HSE06 hybrid DFT run on Mo3Pb (space group Pm-3n, cubic), on the lattice of Mo3Sn finished: lowest optical phonon at the zone centre (negative if imaginary) = 82.60 cm⁻¹
HSE06 hybrid DFT run on Ru7Ir (space group Cmm2, orthorhombic) finished: density of states within about 0.2 eV of the Fermi level = 0.656 states/eV per atom
HSE06 hybrid DFT run on Ca4P2HI (space group R-3m) finished: calculated band gap = 2.32 eV
PET-MAD-S 1.6 (machine-learned potential) run on Hf5In (space group P4/mmm, tetragonal) finished: volume = 22.0 Å³ per atom
r2SCAN meta-GGA run on Ga3AlAs3Sb (space group R3m), +1.2% shear strain between [0001] and [1-100] finished: lowest optical phonon at the zone centre (negative if imaginary) = 44.61 cm⁻¹
rSCAN run on Ti2Si (space group P4/nmm) (remark: doubtful: it includes the strain energy of another functional's geometry) finished: energy relative to the P-62m structure = 62.27 meV/atom
PET-OMat-S (machine-learned potential) run on TiNbAl2 (space group P4/mmm, tetragonal) finished: bulk modulus = 130 GPa
DFT-LDA run on RbLi2ScP2 (space group P-3m1, trigonal) finished: energy of formation = -0.90 eV per atom
HSE06 hybrid DFT run on Zr2V2CN3 (space group Cmmm, orthorhombic) finished: energy of formation = -1.21 eV per atom
PET-OMAD-S (machine-learned potential) run on TaNb2RuN4 (space group Pmm2, orthorhombic) finished: energy of formation = -0.87 eV per atom
WC run on Sc2C (space group P-3m1), -0.5% biaxial strain in the (0001) plane finished: lowest optical phonon at the zone centre (negative if imaginary) = 210.4 cm⁻¹
rVV10 run on In3Ga3SSe5 (space group Cm, monoclinic), +0.5% biaxial strain in the (001) plane finished: energy relative to the unstrained cell = 0.240 meV/atom, mean in-plane stress, positive in tension = 0.274 GPa
sX-LDA run on YAg5Sb (space group P4/mmm, tetragonal) finished: density of states within about 0.2 eV of the Fermi level = 0.485 states/eV per atom
HSE06 hybrid DFT run on Ni3AuSn2 (space group P-3m1) finished: bulk modulus = 153 GPa
MACE-MPA-0 (machine-learned potential) run on zinc-blende beryllium monosulfide, at 1.5 GPa finished: volume = 14.2 Å³ per atom
r2SCAN meta-GGA run on ordered Hg0.2Zn0.8Te (space group R3m, rhombohedral) finished: volume = 29.9 Å³ per atom